DFT results

| Compound | Space group | System | Functional | Remark | Result |
|---|---|---|---|---|---|
| tetragonal AgCu$_{5}$ | P4/mmm | - | PBEsol | - | ρλ figure of merit for basal-plane transport 7.322 10⁻¹⁶ Ω m²; c-axis resistivity–mean free path product 7.638 10⁻¹⁶ Ω m²; Poisson's ratio ν$_{H}$ in the Hill approximation 0.357; longitudinal wave speed c$_{L}$ in a polycrystal 4.810 km s⁻¹; S-wave velocity of the polycrystalline material 2.270 km s⁻¹; Θ$_{D}$ (elastic) 329.9 K |
| tetragonal VPd$_{7}$ | I4/mmm | uniaxial [110] strain of +2%, laterally clamped | PET-OMAD-S (machine-learned potential) | without LO-TO splitting | highest phonon wavenumber at q = 0 (without LO–TO splitting) 230 1/cm |
| hexagonal ZrNbMoN$_{3}$ | P6$_{3}$22 | - | MS-B86bl | - | density of electronic states g(E) within roughly 0.4 eV on either side of the Fermi level 0.299 states/eV per atom |
| tetragonal AuInPd$_{2}$ | P4/mmm | - | PBEsol | - | formation energy -0.39 eV atom⁻¹ |
| TiP-type molybdenum monocarbide | - | - | HISS | - | density of electronic states g(E) within roughly 0.2 eV on either side of the Fermi level 0.252 states/eV per atom |
| monoclinic CaBiTe$_{3}$ | C2/m | - | r²SCAN | - | ρ 5.084 g/cc; average nearest-neighbor distance ⟨d$_{NN}$⟩ 3.029 Å; unit-cell parameter a 17.88 Å; cell length b 5.206 Å; cell length c 9.795 Å; ∠(a, c) of the conventional cell 115.1 deg |
| VRuIrGa | F-43m | at 1.5 GPa | v2-sregTM | - | net spin moment 0.25 μ_B/atom |
| monoclinic Cu$_{2}$HfS$_{3}$ | C2/m | - | r²SCAN | doubtful | directionally averaged hole effective mass (harmonic mean) 1.031 m_0 |
| monoclinic Sr$_{2}$Ni$_{2}$In$_{3}$Sn$_{3}$ | C2 | - | r²SCAN | - | average distance from Sn to the nearest atom 2.517 Å; average distance from In to the nearest atom 2.557 Å |
| TiCuB | Cmcm | - | PBEsol | without LO-TO splitting | highest phonon wavenumber at q = 0 (without LO–TO splitting) 875 1/cm |
| cubic MgGa$_{3}$ | Pm$\bar{3}$m | - | r²SCAN | - | density of electronic states g(E) within roughly 0.2 eV on either side of the Fermi level 0.324 states/eV per atom; ⟨v$_{F}$⟩ 13.29 10⁵ m/s; Hill-averaged shear modulus G$_{H}$ 14.18 GPa; Young's modulus (Voigt–Reuss–Hill average) 39.43 GPa; C$_{11}$ 81.48 GPa; C$_{12}$ 49.33 GPa |
| cubic AgCr$_{4}$NiTe$_{8}$ | F$\bar{4}$3m | - | PBEsol | - | B$_{0}$ 67 GPa |
| rhombohedral BaSr$_{2}$Mn$_{2}$O$_{8}$ | R3m | - | PET-OMat-S (machine-learned potential) | - | maximum zone-centre vibrational frequency of the computational cell 854.1 1/cm |
| α-GeTe | R3m | -0.5% uniaxial strain along [1-100] | MACE-MPA-0 (machine-learned potential) | - | E$_{strained}$ − E$_{unstrained}$ 0.100 meV/atom; applied uniaxial stress (σ > 0 for tension) -0.232 GPa |
| tetragonal Sc$_{2}$HfWO | P4/mmm | - | PBEsol | - | volume 16.1 Å^3/atom |
| tetragonal Li$_{2}$HgSiSe$_{4}$ | I$\bar{4}$ | - | PET-MAD-S 1.6 (machine-learned potential) | - | B$_{0}$ 35 GPa |